Simulation summary

formula	functional	remark	result
C₂H₆_ad → 2 CH₃_ad on Ru(10-15)	r2SCAN+rVV10//rev-vdW-DF2	the same calculation in rev-vdW-DF2 missed its lab check	activation barrier from the adsorbed reactant 1.55 eV; energy of the transition state relative to the gas-phase reactant 0.90 eV
CH₃C(CH₂)O* → CH₃CCH₂* + O* on Mo(110)	rev-vdW-DF2	this method missed its lab check	activation barrier from the adsorbed reactant 0.65 eV